Computed values

- [Ce(C₂H₅NO₂)₂(OH)₂(H₂O)₄]2+ cation in aqueous media, dodecahedral, singlet, ligand bound by 2 carboxyl O, protonated at amine N ×2; ligand, in any protonation state: glycinate: ωB97M-V/SMD//B3LYP-D4 with no outer waters lowest cerium–carboxyl oxygen Wiberg bond order 0.46, largest Wiberg index of the Ce–O bonds to carboxyl donor atoms 0.47, smallest Ce–O(hydroxide) Wiberg bond index (WBI) 1.14, largest Ce–hydroxide Wiberg bond order 1.17, smallest Wiberg bond order among the Ce–OH2 bonds 0.24, highest Wiberg bond index (WBI) between Ce and a coordinated water molecule 0.32